At the HSE06 level, orthorhombic TaPt (Pmma) (remark: without LO-TO splitting) shows a highest-frequency Γ mode without LO–TO splitting of 177 cm-1.
According to r2SCAN, triclinic K₂Sn₂TeSe₅ (P1) has a formation energy per atom of -0.73 eV/atom.
At the PET-MAD-S 1.6 (machine-learned potential) level, trigonal NbSi₅C₆ (P3m1) shows a formation energy per atom of -0.22 eV/atom.
According to PBEsol, orthorhombic Au₂Al (Cmc2₁) has a mean atomic volume of 16.9 Å³/atom.
At the AM05 level, hexagonal Au₃Ag₂In (P-6m2) shows a N(E) within ~0.2 eV of E_F of 0.276 states/eV per atom.
At the LDA level, hcp Ru (P63/mmc) (-1.5% uniaxial strain along [0001]) (remark: doubtful) shows an E(ε) − E(0) of 5.822 meV/atom.
At the vdW-DF-C09 level, rhombohedral AlRhF₆ (R-3) (+3% uniaxial strain along [1-100]) shows a mean atomic volume of 10.8 Å³/atom.
At the PBEsol level, Lu2GaTe (R-3m) (remark: without LO-TO splitting) shows a highest-frequency Γ mode without LO–TO splitting of 190 cm-1.
According to r2SCAN, tetragonal V₄GaGe (P4/mmm) (-1% biaxial strain in the (001) plane) (remark: without LO-TO splitting) has a highest-frequency Γ mode without LO–TO splitting of 338 cm-1.
According to HSE06, tetragonal MoPt₃Al₂ (P4/mmm) has a frequency of the lowest Γ-point optical mode (negative values denote imaginary frequencies) of 49.18 cm-1.
According to PBEsol, BeCu2SiTe4 (I-42m) has a mean atomic volume of 24.5 Å³/atom.
At the r2SCAN level, Be2Cd2S3Se (P3m1) shows a mean atomic volume of 20.3 Å³/atom.